Computed values

| Crystal | Case | Functional | Remark | Hf 4f7/2 XPS peak position on a binding-energy scale zeroed at the adsorbate-free surface's vacuum level and calibrated with one measured line [eV] |
|---|---|---|---|---|
| hydroxylated (-111) surface of monoclinic HfO2 with 2.3 terminal and 2.3 bridging OH groups per nm² | surface Hf atom (bonded to 6 O, and to O of the adsorbate; 1.7 Å below the adsorbate-free surface's top heavy atom) beside the adsorbed product of the step O-HfCl3* + H2O → O-HfCl2(OH)* + HCl (earlier: HfCl4 binds at O-H and loses Cl as HCl), adsorbed at a surface density of 0.76 × 10¹⁴ per cm² | r²SCAN ΔSCF on r²SCAN+rVV10 geometries | its lab check passed, but had no case like this; its calibration, in a metal, may not carry over; the product may have lower forms; less sure for a transition metal in a compound | 21.41 |